According to r2SCAN on HSE06 geometries, the N–Ga complex (N_O–Ga_Si) in quartz (SiO2) (P3_221) (charge -1, spin 1/2, about C1 symmetry, nucleus: O with 1 Si at 1.57 Å and 1 Ga at 1.81 Å, 2.96 Å from the atom with the most spin) (remark: in a test radical the isotropic part was over 25% off the all-electron value) has a Fermi contact hyperfine coupling a_iso of ¹⁷O of -7.67 MHz and an axial component of the ¹⁷O hyperfine tensor, (A∥ − A_iso)/2 of -2.83 MHz.
At the DD-PBE0 on HSE06 geometries level, Ti on Zr's site in monoclinic ZrO2 (P21/c) (charge +1, spin 1/2, about C1 symmetry, nucleus: O with 3 Zr at 2.04 to 2.17 Å, 2.77 Å from the atom with the most spin) (remark: a lower, rearranged state exists) shows a Fermi contact hyperfine coupling a_iso of ¹⁷O of -5.37 MHz, an axial component of the ¹⁷O hyperfine tensor, (A∥ − A_iso)/2 of -6.40 MHz, a ¹⁷O nuclear quadrupole coupling e²Qq/h of 0.82 MHz and a Voronoi spin population of the atom of 0.036 electrons.
According to PBEsol on HSE06 geometries, a Hf vacancy in monoclinic HfO2 (P2_1/c) (charge -1, spin 1/2, about C1 symmetry, nucleus: O with 1 O at 1.32 Å and 1 Hf at 2.73 Å, part of the defect and with the most spin) (remark: the state is in doubt) has a Fermi contact hyperfine coupling a_iso of ¹⁷O of -23.9 MHz, an axial component of the ¹⁷O hyperfine tensor, (A∥ − A_iso)/2 of -95.9 MHz, a ¹⁷O nuclear quadrupole coupling e²Qq/h of 16.4 MHz and a Voronoi spin population of the atom of 0.575 electrons.
At the PBEsol on HSE06 geometries level, a Ti vacancy in tetragonal SrTiO3 (I4/mcm) (charge -1, spin 1/2, about C1 symmetry, nucleus: O with 1 O at 1.32 Å and 2 Sr at 2.49 to 2.50 Å, part of the defect and with the most spin) (remark: this charge is never the stable one; the state is in doubt; some of the distortion may be the host's own) shows a Fermi contact hyperfine coupling a_iso of ¹⁷O of -23.0 MHz, an axial component of the ¹⁷O hyperfine tensor, (A∥ − A_iso)/2 of -78.3 MHz, a ¹⁷O nuclear quadrupole coupling e²Qq/h of 14.8 MHz and a Voronoi spin population of the atom of 0.469 electrons.
At the DD-PBE0 on HSE06 geometries level, the vacancy–N complex (V_Ga–N_O) in beta-Ga2O3 (C2/m) (charge -1, spin 1/2, on the Ga site with 4 O at a mean 1.84 Å and the O site with 3 Ga at a mean 1.87 Å, about C1 symmetry, nucleus: O with 3 Ga at 1.89 to 1.94 Å, 2.62 Å from the atom with the most spin) (remark: this charge is never the stable one) shows a Fermi contact hyperfine coupling a_iso of ¹⁷O of -11.7 MHz, an axial component of the ¹⁷O hyperfine tensor, (A∥ − A_iso)/2 of -4.11 MHz, a ¹⁷O nuclear quadrupole coupling e²Qq/h of 3.05 MHz and a Voronoi spin population of the atom of 0.023 electrons.
According to r2SCAN on HSE06 geometries, Se on O's site in InGaZnO4 (P2/m) (Ga and Zn ordered in rows, charge +3, spin 1/2, on the O site with 1 Ga and 3 In at a mean 2.15 Å, about C1 symmetry, nucleus: O with 1 Zn at 2.00 Å, 2 In at 2.18 to 2.19 Å and 1 Se at 2.28 Å, 2.28 Å from the atom with the most spin) (remark: this charge is never the stable one; in a test radical the isotropic part was over 25% off the all-electron value) has a Fermi contact hyperfine coupling a_iso of ¹⁷O of -120 MHz and an axial component of the ¹⁷O hyperfine tensor, (A∥ − A_iso)/2 of -50.3 MHz.
According to r2SCAN on HSE06 geometries, the vacancy–N complex (V_Al–N_O) in corundum (Al2O3) (charge -3, spin 1/2, about C1 symmetry, nucleus: O with 3 Al at 1.76 to 1.85 Å, 2.7 Å from the atom with the most spin) (remark: in a test radical the isotropic part was over 25% off the all-electron value) has a Fermi contact hyperfine coupling a_iso of ¹⁷O of -9.23 MHz and an axial component of the ¹⁷O hyperfine tensor, (A∥ − A_iso)/2 of -3.16 MHz.
According to PBEsol on HSE06 geometries, P on O's site in MgO (Fm-3m) (charge +2, spin 1/2, about C2 symmetry, nucleus: O with 6 Mg at 2.09 to 2.18 Å, 2.84 Å from the atom with the most spin, mean of 2 alike) (remark: this charge is never the stable one) has a Fermi contact hyperfine coupling a_iso of ¹⁷O of -7.71 MHz, an axial component of the ¹⁷O hyperfine tensor, (A∥ − A_iso)/2 of -6.75 MHz, a ¹⁷O nuclear quadrupole coupling e²Qq/h of -0.89 MHz and a Voronoi spin population of the atom of 0.042 electrons.